DFT results

formula, space group, theory, ΔEf [eV/atom]
SnPtGdLi, "F-43m, cubic", r2SCAN meta-GGA, -0.9
NaSnSb, P63mc, r2SCAN+rVV10, -0.3
Rh2NaK3O6, "C2/m, monoclinic", r2SCAN meta-GGA, -1.3
VRhCuS4, "Imma, orthorhombic", r2SCAN meta-GGA, -0.8
Zr4IrAl, I422, r2SCAN meta-GGA, -0.5
C12H10N2, Pc, r2SCAN+rVV10, 0.0
CaCr2Se4, P2/m, r2SCAN meta-GGA, -1.2
CaNiVO9P2, "Pnma, orthorhombic", r2SCAN+U, -2.6
BaLaGa4, Immm, r2SCAN meta-GGA, -0.7
GaAu2Ca5, "I4/mcm, tetragonal", r2SCAN meta-GGA, -0.6
Al2Co3Mn, "P4/mmm, tetragonal", r2SCAN meta-GGA, -0.4
Ba2Sr2Fe4O11, Cmmm, r2SCAN+U, -2.3
Eu2TlBr6, "P-31m, trigonal", r2SCAN+rVV10, -1.9
Zn2PdTi, "F-43m, cubic", r2SCAN meta-GGA, -0.4
ScPtSr2O6, "Fm-3m, cubic", r2SCAN meta-GGA, -2.5
CuPtIrMg3Y3, "P-6, hexagonal", r2SCAN meta-GGA, -0.7
La3Ni2In3, P-62m, r2SCAN meta-GGA, -0.5
NH4Ti(C2O4)2·2H2O, "P6_422, hexagonal", r2SCAN+U+rVV10, -1.3
CrCu6O8, "Fm-3m, cubic", r2SCAN+U, -1.0
Fe12Er2P7, "Pm, monoclinic", r2SCAN meta-GGA, -0.6
SnCdTl2Se4, "I-42m, tetragonal", r2SCAN+rVV10, -0.6
CeBaLiSe3, "Cmcm, orthorhombic", r2SCAN+rVV10, -2.1
beta′-LiZr2P3O12, -, r2SCAN meta-GGA, -2.9
KPbAcO3, P21/m, r2SCAN+rVV10, -2.3